Within DFT-HSE06, ordered Cd$_{0.5}$Zn$_{0.125}$Hg$_{0.375}$Se [Cm] (remark: doubtful: it includes the strain energy of another functional's geometry) is found to have a formation energy referenced to the Pmn21 phases of CdHgSe$_{2}$ and CdZnSe$_{2}$ of 3.001 meV per atom.
ordered Cd$_{0.5}$Zn$_{0.25}$Hg$_{0.25}$Se [Pc] was studied in DFT-PBE, where its formation energy referenced to the Pmn21 phases of CdHgSe$_{2}$ and CdZnSe$_{2}$ equals 6.058 meV per atom.